Computed values

Calculations on BiTl2SbS4 (Cm, #8) with r²SCAN yield an enthalpy of formation of -0.44 eV/atom.
With r2SCAN+rVV10, we obtain for Pt2H (R3m, #160) an enthalpy of formation of 0.10 eV/atom.
With r2SCAN+D4, we obtain for GeSbTe2I (P-3m1) an enthalpy of formation of -0.16 eV/atom.
With r²SCAN, we obtain for Cu2Pt2Ba (I4/mmm, #139) an enthalpy of formation of -0.35 eV/atom.
Calculations on Sn2FeZr5 (I4/mcm, #140) with r2SCAN+rVV10 yield an enthalpy of formation of -0.45 eV/atom.
Calculations on wurtz-kesterite ZnCu2SiS4 with r2SCAN+rVV10 yield an enthalpy of formation of -0.68 eV/atom.
With r²SCAN, we obtain for delafossite CuRhO2 (R-3m) an enthalpy of formation of -0.80 eV/atom.
Calculations on RbNa2BN2 (I4/mmm) with r²SCAN yield an enthalpy of formation of -0.65 eV/atom.
With r²SCAN, we obtain for Y4BCF (R-3m, #166) an enthalpy of formation of -1.13 eV/atom.
With r2SCAN+D3, we obtain for BeCH4Br2 (Ama2, #40) an enthalpy of formation of -0.58 eV/atom.
Calculations on Gd2FeH6 (Fm-3m) with r²SCAN yield an enthalpy of formation of -0.54 eV/atom.
With r2SCAN+rVV10, we obtain for Sc2CI2 (R-3m, #166) an enthalpy of formation of -1.10 eV/atom.
Calculations on Fe2P-type Pt2Ge with r²SCAN yield an enthalpy of formation of -0.36 eV/atom.
Calculations on NbLuN2 (P6_3/mmc, #194) with r²SCAN yield an enthalpy of formation of -1.74 eV/atom.
Calculations on Nb2Au3Cd2 (I4/mmm) with r2SCAN+rVV10 yield an enthalpy of formation of -0.10 eV/atom.
With r²SCAN, we obtain for LaMgZn2 (P4/mmm) an enthalpy of formation of -0.20 eV/atom.
Calculations on CaPtRh2O6 (C2/m) with r²SCAN yield an enthalpy of formation of -1.33 eV/atom.
With r²SCAN, we obtain for TiO5S (Cc, #9) an enthalpy of formation of -2.20 eV/atom. In experiments on TiO5S (phase not stated), the formation enthalpy is -1637 kJ/mol (298 K).
With r²SCAN, we obtain for NiGe2 (Cmce) an enthalpy of formation of -0.09 eV/atom.
With r2SCAN+rVV10, we obtain for GaF (P4/nmm, #129) an enthalpy of formation of -1.65 eV/atom.
Calculations on BaIrB (Cmce) with r²SCAN yield an enthalpy of formation of -0.53 eV/atom.
Calculations on NaPS2 (C2/c) with HSE06+D3 yield an enthalpy of formation of -0.75 eV/atom.
With r2SCANh, we obtain for ordered Ba0.5Ca0.5O (R-3m, #166) an enthalpy of formation of -2.89 eV/atom.
With r²SCAN, we obtain for Nb4BCS2 (P-3m1, #164) an enthalpy of formation of -0.98 eV/atom.